DFT results

Calculations on wurtzite Al0.75Sc0.25N co-doped with Hf on 2.08% of cation sites and C on 2.08% of anion sites (no applied stress, one SQS realization with cell contents Al35Sc12HfCN47) with r2SCAN (remark: the same calculation in r2SCAN+rVV10 missed its lab check) yield an optical permittivity perpendicular to c of 4.88 and an optical permittivity along c of 5.16.
Calculations on wurtzite AlN alloyed with Y at 8.33% of the cation sites ((0001) thin film under -1% biaxial strain, one quasirandom Al44Y4N48 supercell) with r2SCAN (remark: the same calculation in r2SCAN+rVV10 missed its lab check) yield an optical permittivity perpendicular to c of 4.43 and an optical permittivity along c of 4.61.
With r2SCAN+rVV10, we obtain for wurtzite Al0.75Sc0.25N co-doped with Zn on 4.17% of cation sites and O on 4.17% of anion sites (no applied stress, one SQS realization with cell contents Al34Sc12Zn2N46O2) (remark: this method missed its lab check) an optical permittivity perpendicular to c of 4.79 and an optical permittivity along c of 4.99.
With r2SCAN, we obtain for wurtzite Ga0.75Sc0.25N with compensating vacancies on 4.17% of the cation sites and compensating vacancies on 4.17% of the N sites (stress-free, one quasi-random Ga34Sc12N46 cell) (remark: the same calculation in r2SCAN+rVV10 missed its lab check) an optical permittivity perpendicular to c of 5.79 and an optical permittivity along c of 5.84.
With r2SCAN+rVV10, we obtain for wurtzite Al0.75Sc0.25N alloyed with La at 8.33% of the cation sites ((0001) thin film under +1% biaxial strain, one quasirandom Al32Sc12La4N48 supercell) (remark: this method missed its lab check) an optical permittivity perpendicular to c of 5.29 and an optical permittivity along c of 5.44.
With r2SCAN, we obtain for wurtzite AlN alloyed with Gd at 33.3% of the cation sites ((0001) thin film under +1% biaxial strain, one quasirandom Al32Gd16N48 supercell) (remark: the same calculation in r2SCAN+rVV10 missed its lab check) an optical permittivity perpendicular to c of 5.40 and an optical permittivity along c of 5.45.
Calculations on wurtzite Al0.67Sc0.33N co-doped with Ti on 8.33% of cation sites and C on 8.33% of anion sites (no applied stress, one SQS realization with cell contents Al28Sc16Ti4C4N44) with LDA (remark: the same calculation in r2SCAN+rVV10 missed its lab check) yield an optical permittivity perpendicular to c of 6.08 and an optical permittivity along c of 6.56.
Calculations on wurtzite AlN alloyed with In and Y at 16.7% and 16.7% of the cation sites, respectively (no applied stress, one SQS realization with cell contents Al32In8Y8N48) with r2SCAN+rVV10 (remark: this method missed its lab check) yield an optical permittivity perpendicular to c of 5.11 and an optical permittivity along c of 5.26.
With r2SCAN, we obtain for wurtzite GaN with Zn on 8.33% of the cation sites and Ti on 8.33% of the cation sites ((0001) film at +2% biaxial strain, one quasi-random Ga40Zn4Ti4N48 cell) (remark: the same calculation in r2SCAN+rVV10 missed its lab check) an optical permittivity perpendicular to c of 5.90 and an optical permittivity along c of 6.10.
Calculations on wurtzite-type AlN with Sc substituting 41.7% of the cations in c-axis-oriented columns (Al28Sc20N48 periodic cell, no epitaxial constraint, relaxed lattice) with HSE06 (remark: the same calculation in r2SCAN+rVV10 missed its lab check) yield an optical permittivity perpendicular to c of 4.89 and an optical permittivity along c of 5.10.
Calculations on wurtzite Zn0.67Mg0.33O with Al on 4.17% of the cation sites and compensating vacancies on 2.08% of the cation sites (stress-free, one quasi-random Zn29Mg16Al2O48 cell) with LDA (remark: the same calculation in r2SCAN+rVV10 missed its lab check) yield an optical permittivity perpendicular to c of 3.88 and an optical permittivity along c of 3.96.
With r2SCAN+rVV10, we obtain for wurtzite GaN alloyed with Mg and Si at 16.7% and 16.7% of the cation sites, respectively (no applied stress, one SQS realization with cell contents Ga32Mg8Si8N48) (remark: this method missed its lab check) an optical permittivity perpendicular to c of 5.03 and an optical permittivity along c of 5.19.